| crystal | symmetry | case | functional | remark | result |
|---|---|---|---|---|---|
| Zr₆Ti₁₂O | R3̄m | (112̄0) slab, film thickness 9.0 Å | GAM | doubtful: it includes the strain energy of another functional's geometry | γ_surf 2.24 J m⁻² |
| ordered Ga₀.₄Al₀.₆P₀.₈As₀.₂ | Imm2 | - | MS1 | - | cell volume per atom 21.1 A^3/atom |
| Ru2CoNi2Al5 | P4mm | (110) surface, 6.2 Å film | HSEsol | doubtful: it includes the strain energy of another functional's geometry | γ_surf 2.40 J m⁻² |
| ordered BaAg₂Sn₀.₅Ge₁.₅ | Amm2 | - | r2SCAN meta-GGA | - | polycrystalline shear wave velocity 2.109 km s⁻¹; θD from the mean sound velocity 242.4 K |
| Cu₂SnCl₆ | R3̄ | - | rVV10 | - | computed energy band gap 0.23 eV |
| Zr₄GaSi | - | thin (101)-oriented layer, film thickness ~8 Å, plane indexed on the ordered lattice | optPBE-vdW | - | computed energy band gap 0.00 eV |
| VCr₄Mo₂ | C2/m | - | r2SCAN meta-GGA | - | density of states N(E) averaged over approximately EF ± 0.4 eV 0.594 states/eV per atom; alloy formation enthalpy from the R3̄m parent compounds VMo₆ and VCr₆ 55.27 meV atom⁻¹ |
| SrMg₂Rh₂ | I4/mmm | point defect Ca(Mg), Ca doping level: 5.56% | HSE06 hybrid DFT | - | density of states N(E) averaged over approximately EF ± 0.4 eV 0.296 states/eV per atom |
| SrRh6Ge3Si | P-6m2 | neutral Ge vacancy, 33-atom cell | HSE06 hybrid DFT | - | density of states N(E) averaged over approximately EF ± 0.4 eV 0.381 states/eV per atom |
| TiPt₃ | - | thin (100)-oriented layer, ~8 Å thick | DFT-LDA | - | vacuum work function 4.82 eV |
| Pb₄SnS₅ | I4/m | (110) slab, film thickness 13.1 Å | HSE06 hybrid DFT | - | computed Eg (direct) 1.763 eV |
| TiPdSi | P6̄2m | (101̄0) slab, film thickness 3.7 Å | MS-B86bl | - | density of states N(E) averaged over approximately EF ± 0.2 eV 1.147 states/eV per atom |
| BeZn2STe2 | P63mc | (10-10) surface, 3.5 Å film | r2SCAN meta-GGA | - | E_vac − E_CBM 2.97 eV |
| NiHfAs₂ | Pnma | (001) slab, film thickness 13.0 Å | optB88-vdW | - | vacuum work function 4.81 eV |
| Ir₂RhPt | P4/mmm | - | DFT-LDA | - | density of states N(E) averaged over approximately EF ± 0.4 eV 1.315 states/eV per atom |
| ordered PbSn₂Te₀.₅S₀.₅Se₂ | Cmmm | - | r2SCAN meta-GGA | doubtful: the cell and its end members may not have kept one structure | alloy formation enthalpy from the I4/mmm parent compounds PbSn₂SSe₂ and PbSn₂TeSe₂ 12.40 meV atom⁻¹ |